Compound	Space group	Case	Theory	Remark	Result
tetragonal Ta₅Mo₄ intermetallic	I4/mmm, tetragonal	-	r2SCAN	-	unit-cell edge length a 9.707 Å; length of lattice vector c 3.214 Å; theoretical density 14.13 g cm⁻³; ⟨d_NN⟩ 2.757 Å; minimum distance between any two atoms 2.745 Å
orthorhombic Ca₆PdAu₅ intermetallic	Cmmm, orthorhombic	-	LDA	doubtful: it includes the strain energy of another functional's geometry	E_form -0.8 eV/atom
tetragonal Zr₂Co₂Al intermetallic	P4/mbm, tetragonal	(100) slab, 13.7 Å film	SOGGA	-	density of states N(E) averaged over approximately E_F ± 0.2 eV 0.864 states/eV per atom
orthorhombic nickel molybdenum germanide Ni₂MoGe₃	Pmc2₁, orthorhombic	-	optB88-vdW	-	density of states N(E) averaged over approximately E_F ± 0.4 eV 0.329 states/eV per atom
monoclinic LaY₂Ni₄Zn₂ intermetallic	C2/m, monoclinic	substitutional Sc impurity at the Y site, 1 in 8	mBEEF	doubtful: it includes the strain energy of another functional's geometry	substitution energy E_sub 0.0 eV
tetragonal cadmium zinc oxide CdZn₃O₄(100)	I4̄2m, tetragonal	7.0 Å film	PBEsol	-	ionisation energy 6.4 eV
tetragonal TaRhNiZn intermetallic	I4̄m2, tetragonal	substitutional Nb impurity at the Ta site, 1 in 8	r2SCAN+SOC	doubtful: it includes the strain energy of another functional's geometry	substitution energy E_sub 0.1 eV
monoclinic Cu₂HgSiSeSTe₂	Cm, monoclinic	-	LDA	doubtful: it includes the strain energy of another functional's geometry	mixing enthalpy with respect to Fmm2 Cu₂HgSiS₂Te₂ and Fmm2 Cu₂HgSiSe₂Te₂ 3.428 meV per atom
BaZn₂InSn intermetallic	-	slab cut parallel to the (100) plane, about 9 Å thick (on the ordered crystal's own axes)	vdW-DF-C09	-	WF 3.2 eV
tetragonal PtAg₄ intermetallic	I4/m, tetragonal	-	HSE06	-	calculated E_g 0.0 eV
tetragonal RhPd₄Zn₅ intermetallic	P4/mmm, tetragonal	(101) slab, 5.9 Å film	PBEsol	-	WF 4.4 eV
Lu5Ga3O	Fmmm	neutral Lu vacancy (4-fold site), 36-atom cell, from the pure elements	r2SCAN+rVV10	-	formation enthalpy 2.7 eV
monoclinic ZrTi₄Ir intermetallic	C2/m, monoclinic	(100) slab, 12.1 Å film	rev-vdW-DF2	-	density of states N(E) averaged over approximately E_F ± 0.2 eV 1.269 states/eV per atom
ruthenium cobalt nickel silicide Ru₂Co₂NiSi₁₀	-	slab cut parallel to the (110) plane, about 9 Å thick (on the ordered crystal's own axes), with V for the outermost Co	HSE06	-	maximum atom-resolved spin moment 2.272 μ_B
tetragonal Ba₄Mg₅La intermetallic	P4/mmm, tetragonal	(110) slab, 5.9 Å film	HSE06	-	WF 2.6 eV
monoclinic Hf₃ZrSe₆Te₂	P2/m, monoclinic	neutral H interstitial defect, 24-atom cell	MS1	-	density of states N(E) averaged over approximately E_F ± 0.4 eV 0.172 states/eV per atom